| Formula | Symmetry | Case | Method | Remark | Result |
|---|---|---|---|---|---|
| Si(OEt)4 adsorbed on bare W(110) | - | coverage 0.88 per nm², intact | r²SCAN+rVV10 | partly dissociated, with a bond stretched by over 18%; at best metastable, as a reacted form is lower in r2SCAN+rVV10 | net Bader charge of the adsorbate -0.99 e; Φ(with adsorbate) − Φ(without adsorbate) -1.62 eV |
| Si(110), with one H on each top Si atom | - | reaction Si-H* + SiH4 → Si-SiH3* + H2, 1.25 nm² cell | r²SCAN+rVV10 | this method missed its lab check on barriers; a lower path may exist | activation energy Ea referenced to the adsorbed state 2.56 eV; apparent activation energy relative to the separated reactants 2.41 eV |
| a free-standing (011) film of 8 cation layers cut from monoclinic (P21/c) HfO2 | - | with 1 HCl taken up on each face per 37 Å² cell | r²SCAN+rVV10 | not checked against measurements | E_surf (mean of both faces, relative to the crystal and free HCl at 0 K) 0.7 J m-2; energy with respect to the bulk monoclinic (P21/c) phase and isolated HCl at 0 K 203.8 meV per cation; adsorption energy per HCl relative to the bare film (negative if favorable) -2.985 eV |
| amorphous 5:1:6 indium-gallium-zinc oxide | - | O atom (bonded to 2 In, 1 Ga and 1 Zn at 1.84 to 2.27 Å), defect-free, quenched sample 3 | r²SCAN with semicore states | such values missed their lab check; a learned potential made the glass | C_Q(¹⁷O) 2.53 MHz |
| Ga-doped m-Hf0.5Zr0.5O2 (P21/c), 6.25 cat% Ga, with 1.56% compensating O vacancies | - | clamped to the polar phase's (001) plane at -2% biaxial strain, in its own lowest orientation, one quasi-random Hf15Zr15Ga2O63 cell | r2SCAN | not checked against measurements | computed VBM–CBM gap (counting any defect levels) 4.3 eV |
| the reaction cyclo[CH(O)CH2CH2CHCHCH]* → cyclo[CCHCH(O)CH2CH2CH]* + H* on Ru(0001) | - | - | r²SCAN+rVV10//rev-vdW-DF2 | not checked against measurements | ΔE_rxn (species adsorbed separately) 0.04 eV |
| reaction Ru(Me-amd)2* → Ru(Me-amd)* + Me-amd* on Ru/Si-terminated CsCl-type RuSi(110) | - | Me-amd: N,N'-dimethylacetamidinate | r²SCAN+rVV10//rev-vdW-DF2 | this method puts whole depositions too far uphill | ΔE_rxn (species adsorbed separately) 0.73 eV |
| HfCl4 adsorbed on α-quartz SiO2(10-10) with 7.6 vicinal silanols per nm² | - | coverage 0.76 per nm², intact | RPA@PBEsol//r²SCAN+rVV10 | not checked against measurements | energy of adsorption, negative when adsorption is favorable -0.81 eV |
| lead-doped Hf0.5Zr0.5O2, antipolar orthorhombic phase (Pbca), 9.38% of cation sites doped, 4.69% of oxygen sites vacant as compensation | - | stress-free, one quasi-random Zr15Hf14Pb3O61 cell | HSE06 on r²SCAN+rVV10 geometries | not checked against measurements | highest occupied energy level vs. that of the polar Pca2_1 polymorph, aligned on the anions 0.06 eV; conduction band edge relative to that of the polar Pca21 phase, with levels aligned at the anions 0.04 eV |
| MoO2Cl2* → MoO2Cl* + Cl* on Mo(110) already carrying 6.2 × 10¹⁴ O adatoms/cm² | - | 1.12 nm² cell | harmonic transition-state theory on r²SCAN+rVV10//rev-vdW-DF2 | the same calculation in rev-vdW-DF2 missed its lab check on clean surfaces' barriers; the layer rearranges into a higher form than its reference, and a lower one may exist; no saddle, and the path may rise further; may be too fast, as any rise to the separated fragments isn't counted | log10 γ (reaction probability per gas-phase collision with the surface, no blocking by the layer, 300 °C) 0.0 |
| Re2C | P63/mmc | - | r2SCAN | not checked against measurements | spin-summed Fermi surface area 27.8 Å⁻²; average carrier speed at the Fermi level 8.63 ×10⁵ m/s; density of states at the Fermi level 0.232 states/(eV atom) |
| wurtzite-structure GaN containing 12.5 at.% lithium and 12.5 at.% tantalum relative to total cations | - | stress-free, one quasi-random Ga36Li6Ta6N48 cell, single domain | r²SCAN+rVV10 | not checked against measurements; functionals disagree widely | piezoelectric coefficient e33 -0.22 C/m2 |